First-principles data

compound  case  method  remark  result
a-In–Ga–Zn–O with cation ratio In:Ga:Zn = 4:2:3  Ga atom (bonded to 4 O; 2.75 Å from the defect) at interstitial H (charge +1; as a hydroxyl; nearest metals Ga at 2.5 Å, In at 2.5 Å, In at 2.6 Å, Ga at 2.7 Å and In at 2.8 Å)  HSE06 on r2SCAN geometries  such values missed their lab check; a learned potential made the glass  quadrupole coupling C_Q of ⁷¹Ga 12.3 MHz
amorphous InGaZnO4  Ga atom (bonded to 4 O; 2.67 Å from the defect) at interstitial H (charge -1; as a hydroxyl; nearest metals Zn at 2.3 Å, Ga at 2.4 Å, Zn at 2.6 Å, Ga at 2.7 Å and Zn at 2.7 Å)  LAK on r2SCAN geometries  such values missed their lab check; a learned potential made the glass; the structure isn't a minimum in HSE06; it may ionize in a larger cell; metals trap two of the electrons, and in HSE06 such forms are almost never as stable as charge +1; includes a lasting rearrangement of the glass  quadrupole coupling C_Q of ⁷¹Ga 11.1 MHz
amorphous In-Ga-Zn oxide (In:Ga:Zn = 1:3:2)  Ga atom (bonded to 4 O; 3.66 Å from the defect) at an O vacancy holding one H (charge -1; as H on metal; the missing O was bonded to 1 In, 1 Ga and 2 Zn; nearest metals Ga at 1.5 Å, Zn at 1.9 Å, Zn at 2.6 Å, In at 2.7 Å and Ga at 3.6 Å)  HSE06 on r2SCAN geometries  such values missed their lab check; a learned potential made the glass; it may ionize in a larger cell; metals trap two of the electrons, and in HSE06 such forms are almost never as stable as charge +1  quadrupole coupling C_Q of ⁷¹Ga -20.0 MHz
a-GaZnO (Ga:Zn = 5:1)  Ga atom (bonded to 5 O; 3.53 Å from the defect) at an O vacancy (charge 0; the missing O was bonded to 3 Ga; nearest metals Ga at 1.5 Å, Ga at 1.9 Å, Ga at 2.5 Å, Ga at 3.1 Å and Ga at 3.5 Å)  HSE06 on r2SCAN geometries  such values missed their lab check; a learned potential made the glass; the sign means little, as η is near 1  quadrupole coupling C_Q of ⁷¹Ga 9.4 MHz
amorphous In-Ga-Zn oxide (In:Ga:Zn = 2:2:1)  Ga atom (bonded to 4 O; 2.89 Å from the defect) at interstitial H (charge +1; as a hydroxyl; nearest metals Zn at 2.4 Å, In at 2.6 Å, In at 2.7 Å, Zn at 2.8 Å and Ga at 2.9 Å)  HSE06 on r2SCAN geometries  such values missed their lab check; a learned potential made the glass  quadrupole coupling C_Q of ⁷¹Ga 21.5 MHz
amorphous Ga2O3  Ga atom (neighbours O at 1.87, 1.91, 1.91 and 2.00 Å; H at 1.74 Å; nearest metal Ga at 2.86 Å; 1.74 Å from the defect) at an O vacancy holding one H (charge +1; as H on metal; the missing O was bonded to 3 Ga; nearest metals Ga at 1.8 Å, Ga at 1.9 Å, Ga at 2.4 Å, Ga at 3.3 Å and Ga at 3.6 Å)  HSE06 on r2SCAN geometries  such values missed their lab check; a learned potential made the glass; the sign means little, as η is near 1  quadrupole coupling C_Q of ⁷¹Ga 17.4 MHz; field-gradient asymmetry η 0.90
a-In–Ga–Zn–O with cation ratio In:Ga:Zn = 2:1:1  Ga atom (bonded to 5 O; 3.91 Å from the defect) at an O vacancy holding one H (charge +1; as H on metal; the missing O was bonded to 4 In; nearest metals In at 2.0 Å, In at 2.3 Å, In at 2.5 Å, In at 2.7 Å and In at 3.6 Å)  r2SCAN meta-GGA  such values missed their lab check; a learned potential made the glass  quadrupole coupling C_Q of ⁷¹Ga 9.7 MHz; field-gradient asymmetry η 0.56
amorphous In-Ga oxide (In:Ga = 1:5)  Ga atom (bonded to 4 O; 3.72 Å from the defect) at interstitial H (charge -1; as a hydroxyl; nearest metals Ga at 2.5 Å, Ga at 2.5 Å, Ga at 2.7 Å, Ga at 3.0 Å and Ga at 3.1 Å)  LAK on r2SCAN geometries  such values missed their lab check; a learned potential made the glass; metals trap two of the electrons, and in HSE06 such forms are almost never as stable as charge +1; includes a lasting rearrangement of the glass  quadrupole coupling C_Q of ⁷¹Ga 14.2 MHz
amorphous In-Ga oxide (In:Ga = 1:2)  Ga atom (bonded to 4 O; 2.44 Å from the defect) at interstitial H (charge +1; as a hydroxyl; nearest metals Ga at 2.4 Å, In at 2.5 Å, Ga at 2.6 Å, In at 2.7 Å and Ga at 2.8 Å)  HSE06 on r2SCAN geometries  such values missed their lab check; a learned potential made the glass  quadrupole coupling C_Q of ⁷¹Ga -8.0 MHz
amorphous In-Ga-Zn oxide (In:Ga:Zn = 2:1:3)  Ga atom (bonded to 4 O; 3.40 Å from the defect) at interstitial H (charge -1; as H on metal; nearest metals Ga at 1.7 Å, Zn at 2.0 Å, Zn at 2.4 Å, Zn at 2.8 Å and Zn at 3.2 Å)  r2SCAN meta-GGA  such values missed their lab check; a learned potential made the glass; usually not the lowest form at this charge  quadrupole coupling C_Q of ⁷¹Ga -15.6 MHz; field-gradient asymmetry η 0.41
a-GaZnO (Ga:Zn = 1:2)  Ga atom (bonded to 5 O; 3.77 Å from the defect) at interstitial H (charge -1; as H on metal; nearest metals Zn at 1.6 Å, Zn at 1.7 Å, Zn at 2.9 Å, Ga at 3.0 Å and Zn at 3.2 Å)  r2SCAN meta-GGA  such values missed their lab check; a learned potential made the glass; usually not the lowest form at this charge  quadrupole coupling C_Q of ⁷¹Ga -13.4 MHz; field-gradient asymmetry η 0.27
a-InGaO (In:Ga = 2:1)  Ga atom (bonded to 4 O; to 5 O without the defect; 3.22 Å from the defect) at an O vacancy holding one H (charge -1; as H on metal; the missing O was bonded to 2 In and 1 Ga; nearest metals In at 1.8 Å, In at 2.2 Å, Ga at 2.9 Å, Ga at 3.2 Å and Ga at 3.2 Å)  LAK on r2SCAN geometries  such values missed their lab check; a learned potential made the glass; it may ionize in a larger cell; metals trap two of the electrons, and in HSE06 such forms are almost never as stable as charge +1; the sign means little, as η is near 1  quadrupole coupling C_Q of ⁷¹Ga -17.8 MHz
a-In–Ga–Zn–O with cation ratio In:Ga:Zn = 1:1:4  Ga atom (bonded to 4 O; 2.66 Å from the defect) at interstitial H (charge -1; as a hydroxyl; nearest metals Zn at 2.4 Å, Zn at 2.6 Å, Zn at 2.6 Å, Ga at 2.7 Å and In at 2.7 Å)  HSE06 on r2SCAN geometries  such values missed their lab check; a learned potential made the glass; the structure isn't a minimum in HSE06; it may ionize in a larger cell; metals trap two of the electrons, and in HSE06 such forms are almost never as stable as charge +1; the sign means little, as η is near 1  quadrupole coupling C_Q of ⁷¹Ga -11.4 MHz
a-In–Ga–Zn–O with cation ratio In:Ga:Zn = 3:2:1  Ga atom (bonded to 4 O; 3.93 Å from the defect) at an O vacancy holding one H (charge -1; as H on metal; the missing O was bonded to 2 In and 2 Ga; nearest metals Ga at 2.0 Å, In at 2.1 Å, In at 2.2 Å, Ga at 2.2 Å and In at 3.5 Å)  HSE06 on r2SCAN geometries  such values missed their lab check; a learned potential made the glass; metals trap two of the electrons, and in HSE06 such forms are almost never as stable as charge +1  quadrupole coupling C_Q of ⁷¹Ga 11.3 MHz
a-In–Ga–Zn–O with cation ratio In:Ga:Zn = 2:1:2  Ga atom (bonded to 5 O; 2.33 Å from the defect) at interstitial H (charge -1; as a hydroxyl; nearest metals Ga at 2.3 Å, In at 2.4 Å, In at 2.6 Å, Zn at 2.7 Å and In at 2.9 Å)  r2SCAN meta-GGA  such values missed their lab check; a learned potential made the glass; metals trap two of the electrons, and in HSE06 such forms are almost never as stable as charge +1  quadrupole coupling C_Q of ⁷¹Ga -38.5 MHz; field-gradient asymmetry η 0.26
a-GaZnO (Ga:Zn = 1:1)  Ga atom (bonded to 4 O at 1.80 to 1.86 Å) (the higher in coupling of 2 such), defect-free, melt-quenched sample 1  r2SCAN meta-GGA  such values missed their lab check; a learned potential made the glass; the sign means little, as η is near 1  quadrupole coupling C_Q of ⁷¹Ga 13.8 MHz; field-gradient asymmetry η 0.98
a-In–Ga–Zn–O with cation ratio In:Ga:Zn = 1:2:1  Ga atom (bonded to 4 O; 3.92 Å from the defect) at interstitial H (charge -1; as a hydroxyl; nearest metals Ga at 2.3 Å, In at 2.4 Å, Ga at 2.6 Å, Zn at 2.6 Å and In at 2.6 Å)  r2SCAN meta-GGA  such values missed their lab check; a learned potential made the glass; metals trap two of the electrons, and in HSE06 such forms are almost never as stable as charge +1; includes a lasting rearrangement of the glass  quadrupole coupling C_Q of ⁷¹Ga -19.2 MHz; field-gradient asymmetry η 0.80
a-GaZnO (Ga:Zn = 2:1)  Ga atom (bonded to 4 O; 2.77 Å from the defect) at an O vacancy (charge 0; the missing O was bonded to 3 Ga; nearest metals Ga at 1.6 Å, Ga at 1.7 Å, Ga at 2.4 Å, Ga at 2.8 Å and Zn at 3.1 Å)  r2SCAN meta-GGA  such values missed their lab check; a learned potential made the glass; includes a lasting rearrangement of the glass  quadrupole coupling C_Q of ⁷¹Ga 23.6 MHz; field-gradient asymmetry η 0.36
amorphous In-Ga-Zn oxide (In:Ga:Zn = 1:3:6)  Ga atom (bonded to 4 O at 1.83 to 1.87 Å), defect-free, quenched sample 2  r2SCAN meta-GGA  such values missed their lab check; a learned potential made the glass  quadrupole coupling C_Q of ⁷¹Ga 14.6 MHz; field-gradient asymmetry η 0.81
a-In–Ga–Zn–O with cation ratio In:Ga:Zn = 4:1:1  Ga atom (bonded to 4 O at 1.83 to 1.92 Å), defect-free, melt-quenched sample 4  r2SCAN with semicore states  such values missed their lab check; a learned potential made the glass  quadrupole coupling C_Q of ⁷¹Ga 30.2 MHz